DFT results

With PBEsol, we obtain for the band of the rock of CH3 bonded to C (mixed with the twist of CH2 bonded to C and two Rh; scissor of CH2 bonded to C and two Rh; the highest in wavenumber of 3 such; one mode per cell) at the reacting site before the step Et* + H* → C2H6 (earlier: C2H6 dissociates at a bond to H) on clean (111) surface of rhodium (cell covering 1.0 square nanometres) (remark: such values missed their lab check in r2SCAN+rVV10) a harmonic vibrational wavenumber ν̃ of 1054 1/cm.
With RPBE//rev-vdW-DF2, we obtain for H adatom on Si-terminated RhSi(011) (MnP type, b < a < c setting) with 18.9 F nm⁻² preadsorbed (1.58 nm² of surface per periodic cell) (remark: the same calculation in rev-vdW-DF2 missed its lab check on clean surfaces; the surface itself rearranges; the layer rearranges into a lower form than its reference; an adsorbed state may be short-lived; may include a further rebuilding of the surface) a formation energy referenced to gas-phase H2 of 3.71 eV and a shift in adsorption energy vs. the clean surface (positive if weaker) of 3.93 eV.
With r²SCAN+rVV10, we obtain for a gain peak (mostly the C-H stretch of CH3 bonded to N; the lower in wavenumber of 2 such) in the infrared difference spectrum (after less before, reacting groups only, field normal to the surface, 20 cm-1 line width) of the step SiMe3(NMe2) → SiMe3* + NMe2* on Ru(0001), with a quarter layer of O in hcp hollows (2×2) (1.0 nm² cell) (remark: not checked against measurements; the product may have lower forms) an IR intensity increase ΔI per cell, as one line of the same peak height of 5.3 km/mol.
With HSE06 on r²SCAN geometries, we obtain for Au substituting for Ga at the As core of a 30° Shockley partial in gallium(III) arsenide (F-43m) (Burgers vector 1/6⟨112⟩, line along ⟨110⟩, glide plane (111), core structure: glide set, with its core atoms paired along the line, one defect per 16.0 Å of line) (remark: the same calculation in r2SCAN missed its lab check in Si; includes the potential of a charged line, which depends on the cell) an E_b to the dislocation (E_b > 0 attractive), E_F − E_VBM = 0.12 eV of 1.34 eV and an E_b to the dislocation (E_b > 0 attractive), E_F − E_VBM = 0.93 eV of 0.89 eV.
With LAK ΔSCF on r²SCAN geometries, we obtain for an O atom (bonded to 1 Hf at 2.07 Å and 3 Ti at 2.09 to 2.34 Å; 2.9 Å from the defect's centre; 1.3 Å outside the electrode's outer plane that the polarization points towards) at Cl on N's site (0.9 Å into the electrode from the electrode's outer plane that the polarization points towards) in a stack of o-Hf0.5Zr0.5O2 layer with TiN(111) contacts on both sides and a surplus of 5.6 O atoms per nm² (remark: atoms' shifts narrowly missed their lab check; one small model of the interface; the oxide has a head-to-head domain wall) an O 1s chemical shift relative to the same atom in the absence of the defect of -0.21 eV.
With r²SCAN with half a core hole, we obtain for an O atom (neighbours Zn at 2.05 Å (which has 4 O), In at 2.09 Å (6 O), In at 2.09 Å (6 O), In at 2.19 Å (6 O)) in indium zinc oxide (amorphous, 5 In per 1 Zn) (sample 2, generated by quenching, no defect introduced, smeared by 1 eV, energy axis anchored to the peak position measured for ZnO) (remark: not checked against measurements; a learned potential made the glass) a cross section at the 1st of 3 maxima in the O K-edge NEXAFS spectrum of 1.14 Mb, an O K-edge absorption cross section at the 2nd of 3 peaks of 0.73 Mb and a photoabsorption cross-section σ at the 3rd of 3 O K-edge peaks of 0.75 Mb.
With r²SCAN on HSE06 geometries, we obtain for Os substituting for Si in β-silicon nitride (charge +2, spin 1, about Cs symmetry, nucleus: Os with 4 N at 1.81 to 1.89 Å, part of the defect and with the most spin) (remark: transition-metal guests' couplings missed their lab check; the ground state is unsure; the orbital term is left out, and may be large; the isotropic part lacks core polarization; in a test radical the isotropic part was over 25% off the all-electron value) an axial part b of the ¹⁸⁹Os hyperfine interaction (A∥ = a_iso + 2b) of -17.6 MHz.
With r2SCAN, we obtain for Rh substituting for Zr in cubic zirconium mononitride (remark: not checked against measurements) a P_min, lowest principal value of the elastic dipole tensor P_ij (P > 0 for expansion) of 2.3 eV, a second-largest principal component of the elastic dipole tensor (positive if the defect expands the lattice) of 2.3 eV and a largest principal value of the elastic dipole tensor (positive for lattice expansion) of 8.0 eV.